| Formula | Symmetry | Case | Method | Remark | Result |
|---|---|---|---|---|---|
| Ti6In6P2N | C2/m | - | DFT-PBEsol | - | cell volume per atom 18 Å3/atom |
| Pd9Ni2Te (palladium nickel telluride) | P4/mmm | substitutional Pt on the Pd site (site 2 of 4), sublattice concentration 1/18 | DFT (r2SCAN) | doubtful: the cells may be in different spin or electronic states, so their differences needn't come from the stated change | density of states within about 0.4 eV of the Fermi energy 0.944 states/eV per atom; spin polarization near the Fermi level -31.89 %; M_tot per cell 8.497 Bohr magnetons; maximum site-projected spin moment 1.166 Bohr magnetons |
| intermetallic CaMgAgGa (110) surface | F-43m | 12.2 Å thick | r2SCAN+SOC | doubtful: it includes the strain energy of another functional's geometry | surface energy γ 0.7 J m⁻² |
| ordered Sn0.0625Ge0.875Si0.0625 | R3m | neutral H interstitial defect, 48-atom cell, μ_i = μ_i(pure element) | MACE-MPA-0 (machine-learned potential) | - | formation enthalpy 1.0 eV |
| MgCd2Zn3Se6 (magnesium cadmium zinc selenide) | Cm | - | PET-OMAD-S+D3(BJ) (machine-learned potential) | - | arithmetic mean of the Voigt and Reuss shear moduli 18.70 GPa; polycrystalline Young's modulus (Hill) 50.76 GPa; Voigt-Reuss-Hill Poisson ratio ν_VRH 0.358 |
| UPtIn | P-62m | - | DFT-PBEsol | - | calculated E_g 0.0 eV |
| intermetallic In8Al | - | (100)-cut slab, roughly 10 Å in thickness, outermost In sites occupied by Cd | DFT-PBEsol | - | calculated E_g 0.0 eV |
| BaVAsO6 (11-20) surface | P312 | 5.0 Å thick | HISS | - | calculated E_g 5.6 eV |
| intermetallic NbAu2Zn3 | P4/mmm | - | DFT-PBEsol | without LO-TO splitting | maximum zone-center phonon frequency (no LO-TO splitting) 217 1/cm |
| AuCoS2 (gold cobalt sulfide) | P2/c | (010) face, 16.6 Å thick | DFT (r2SCAN) | - | nearest-neighbor distance averaged over all atoms 2.235 Å; film thickness measured between the outermost atomic centers 15.06 Å; minimum nearest-neighbour distance 2.118 Å |
| intermetallic BaAu2InBi (100) surface | I-4m2 | 7.0 Å thick | DFT-PBEsol | - | surface energy γ 0.7 J m⁻² |
| SrRuGe3 (strontium ruthenium germanide) | P63/mmc | (10-10) face, 10.6 Å thick | DFT (r2SCAN) | - | density of states within about 0.2 eV of the Fermi energy 0.612 states/eV per atom |
| RbNaCuP (rubidium sodium copper phosphide) | P21/m | - | hybrid DFT (HSE06) | - | directionally averaged hole effective mass (harmonic mean) 1.362 mₑ |
| double perovskite La2ZnIrO6 (010) surface | - | 11.5 Å thick | vdW-DF-C09 | - | electron work function 4.4 eV |
| Mo2Si3Ge | Amm2 | (010) surface, 9.1 Å film | DFT (r2SCAN) | - | density of states within about 0.2 eV of the Fermi energy 0.398 states/eV per atom |
| Nb3WAl2C2 (niobium tungsten aluminum carbide) | P3m1 | neutral N interstitial defect, 32-atom simulation cell | TM | - | density of states within about 0.4 eV of the Fermi energy 0.380 states/eV per atom |